First-principles data

Calculations on Y₂AgNi₃Ge₄ (C222) with r²SCAN yield an average DOS within approximately ±0.4 eV of the Fermi level of 0.450 states/eV per atom.

With r²SCAN, we obtain for a Sn-for-Mg substitution in Mg₃Y₃PtPd₂ (P31m) (1 in 9) an average DOS within approximately ±0.4 eV of the Fermi level of 0.643 states/eV per atom.

With HSE06, we obtain for neutral Co on the Mg site in MgCo₆GaC₂ (Fm-3m) (40-atom cell) an average DOS within approximately ±0.4 eV of the Fermi level of 0.279 states/eV per atom, a spin polarisation in the vicinity of the Fermi level of -8.97 % and a largest local magnetic moment (spin contribution) of 2.490 μB.

Calculations on VAl₅ (P6₃22) with r2SCAN+D3(BJ) yield an average DOS within approximately ±0.4 eV of the Fermi level of 0.449 states/eV per atom, a spin polarisation in the vicinity of the Fermi level of -44.38 % and a largest local magnetic moment (spin contribution) of 0.821 μB.

Calculations on a neutral Sr vacancy (next to 4 Au and 8 Ge) in Sr2AuGe3 (Fmmm) (24-atom cell) with optB88-vdW yield an average DOS within approximately ±0.4 eV of the Fermi level of 0.331 states/eV per atom.

Calculations on a Ta-for-Zr substitution in Zr₂CuAl₅ (Pbam) (1 in 8) with MS-PBEl yield an average DOS within approximately ±0.4 eV of the Fermi level of 0.270 states/eV per atom.

Calculations on a Pb-for-Mo substitution in TiNbMo₂ (P4/mmm) (1 in 16) with r2SCAN+rVV10 yield an average DOS within approximately ±0.4 eV of the Fermi level of 1.009 states/eV per atom.

Calculations on Ge substituting for C (site 3 of 5) in W2TiSi2C5 (R3m) (1 in 20) with HSE06 yield an average DOS within approximately ±0.4 eV of the Fermi level of 0.284 states/eV per atom.

Calculations on a Sc-for-Pd substitution in Pd₃In (Pm-3m) (1 in 24) with HSE06 yield an average DOS within approximately ±0.4 eV of the Fermi level of 0.333 states/eV per atom.

With HSE06, we obtain for Co substituting for Ir in La2Ir2Ni (C2/m) (1 in 12) an average DOS within approximately ±0.4 eV of the Fermi level of 0.419 states/eV per atom.

Calculations on Pt₇Ag₅ (C2/m) with r2SCAN+SOC yield an average DOS within approximately ±0.4 eV of the Fermi level of 0.598 states/eV per atom.

Calculations on a neutral missing Al atom (site 1 of 5) in Ru₂Co₂PtAl₅ (P4mm) (40-atom cell) with r²SCAN yield an average DOS within approximately ±0.4 eV of the Fermi level of 0.472 states/eV per atom, a spin polarisation in the vicinity of the Fermi level of 0.27 % and a largest local magnetic moment (spin contribution) of 0.529 μB.

With PBEsol, we obtain for a W-for-Cr substitution in CaCrNiAs₂ (I-4m2) (1 in 5) an average DOS within approximately ±0.4 eV of the Fermi level of 0.599 states/eV per atom, a spin polarisation in the vicinity of the Fermi level of 10.32 %, a net spin magnetisation per cell of 8.282 μB and a largest local magnetic moment (spin contribution) of 1.990 μB.

With HSE06, we obtain for a neutral Nb vacancy (site 2 of 2) in Nb4GaC2 (R-3m) (28-atom cell) an average DOS within approximately ±0.4 eV of the Fermi level of 0.313 states/eV per atom.

Calculations on a neutral Ge vacancy in BaAlGe (P63/mmc) (48-atom cell) with HSE03 yield an average DOS within approximately ±0.4 eV of the Fermi level of 0.471 states/eV per atom.

Calculations on a neutral missing Ge atom (site 1 of 7) in Sn₃Si₅CGe₇ (Cm) (48-atom cell) with LDA yield an average DOS within approximately ±0.4 eV of the Fermi level of 0.159 states/eV per atom.